According to r²SCAN, CaRh (Pm-3m) has a shear modulus μ of 32 GPa and an elastic modulus (E) of 85 GPa.

According to r²SCAN, IrNiZr (P6_3/mmc) has a shear modulus μ of 71 GPa and an elastic modulus (E) of 192 GPa.

According to r²SCAN, Cd4Te2SeS (I-42m) has a shear modulus μ of 15 GPa and an elastic modulus (E) of 40 GPa.

At the r²SCAN level, OSc3Y (P2_1/c) shows a shear modulus μ of 43.3 GPa and an elastic modulus (E) of 107 GPa.

According to r²SCAN, AlHNaP (P6_3mc) has a shear modulus μ of 31 GPa and an elastic modulus (E) of 75 GPa.

At the r2SCAN+rVV10 level, Ge2As2Te5 (P-3m1) shows a shear modulus μ of 29 GPa and an elastic modulus (E) of 70 GPa.

According to r²SCAN, Mo11Ta5 (P4/mmm) has a shear modulus μ of 114 GPa and an elastic modulus (E) of 298 GPa.

According to r2SCAN+rVV10, spinel Y2MgS4 (Fd-3m) has a shear modulus μ of 26 GPa and an elastic modulus (E) of 69 GPa.

At the GGA-PBEsol level, PdSbSr (Pnma) shows a shear modulus μ of 35 GPa and an elastic modulus (E) of 90 GPa.

According to r²SCAN, Li4ScF7 (P-1) has a shear modulus μ of 19 GPa and an elastic modulus (E) of 49 GPa.

According to r²SCAN, Ca3Pd4Si4 (Immm) has a shear modulus μ of 45 GPa and an elastic modulus (E) of 117 GPa.

At the r²SCAN level, Al2BFe6 (Fm-3m) shows a shear modulus μ of 22 GPa and an elastic modulus (E) of 63 GPa.